| crystal | symmetry | system | functional | remark | result | experimental value |
|---|---|---|---|---|---|---|
| Zr4VCrN6 | C2/m | - | PBEsol+DMFT | - | largest screened d-shell local moment in the paramagnetic phase 1.619 μB; largest instantaneous d-shell moment m_inst 2.400 μB | - |
| Sr3Au2Sn3Pb | P1 | P1 order with 50% unlike pairs | DFT-r2SCAN | doubtful: this method may have relaxed the cell to another structure than the given one | cell volume per atom 29.6 Å³ per atom | - |
| ordered GaSe0.25S0.75 | Cmmm | - | DFT-PBEsol | - | N(E) within ~0.2 eV of EF 0.403 states/eV per atom | - |
| MnCoPtAl | F-43m | - | SevenNet-l3i5 (machine-learned potential) | - | G_Hill 23.38 GPa; Young's modulus (Voigt–Reuss–Hill average) 67.12 GPa; C11 178.7 GPa; C12 170.1 GPa; C44 58.79 GPa; ν_VRH 0.435 | - |
| InSe | I4/mmm | - | DFT (LDA) | - | N(E) within ~0.2 eV of EF 0.168 states/eV per atom; ⟨vF⟩ 5.350 10⁵ m/s | - |
| Nb10V | C2/m | - | DFT-r2SCAN | - | cell volume per atom 17.6 Å³ per atom | - |
| Sn6Ge3Si5 | R3m | - | PET-OMAD-S (machine-learned potential) | - | C44 24.88 GPa; ν_VRH 0.293; empirical-model Hv 4.061 GPa; longitudinal wave velocity of the polycrystalline aggregate 4.370 km s⁻¹; polycrystalline transverse sound velocity 2.366 km s⁻¹; θD^el 263.9 K | - |
| V6PdGa | Pm-3 | - | MACE-MPA-0 (machine-learned potential) | - | bulk modulus B 137 GPa | - |
| Cs2BaZn2S4 | C2/m | - | SevenNet-0+D3(BJ) (machine-learned potential) | without LO-TO splitting | maximum zone-center phonon frequency (no LO-TO splitting) 286 1/cm | - |
| ordered Mg0.5Zn0.5O | R-3m | - | HSE06@PBE | - | calculated band-gap energy 4.46 eV | Mg0.5Zn0.5O (alloy): band gap = 4.5 eV (film) |
| MnFe5Co6 | Cmmm | - | DFT-PBEsol | doubtful | calculated band-gap energy 0.00 eV | - |
| TaWS5 | C2/c | at 4.5 GPa | PET-OMat-S (machine-learned potential) | - | cell volume per atom 21.0 Å³ per atom | - |
| HfRhSn | Pnma | - | PET-OMAD-S (machine-learned potential) | - | formation enthalpy -0.65 eV atom⁻¹ | - |
| BaCu2GeS4 | I222 | - | DFT (LDA) | doubtful: the gap is so narrow that the bands may be inverted | electron effective mass 0.35 m_e | - |
| PbMgSe2 | Pmmn | - | rev-vdW-DF2 | - | calculated min. direct gap 1.339 eV | - |
| In2Ga2SSe3 | Pm | -2.4% biaxial strain in the (001) plane | r²SCAN+D3(BJ) | - | cell volume per atom 25.3 Å³ per atom | - |